Calculated properties

We ran HSE06 on r²SCAN geometries on an O atom (bonded to 3 In; 3.57 Å from the defect) at an O vacancy holding one H (charge -1; as H on metal; the missing O was bonded to 2 In and 2 Zn; nearest metals In at 1.5 Å, In at 2.1 Å, Zn at 2.5 Å, Zn at 2.6 Å and Ga at 3.9 Å) in low-density amorphous structure of InGaZnO4 at 5.24 grams per cubic centimetre (remark: such values missed their lab check; a learned potential made the glass; metals trap two of the electrons, and in HSE06 such forms are almost never as stable as charge +1) and found that its nuclear quadrupole coupling constant C_Q of ¹⁷O is 5.16 MHz.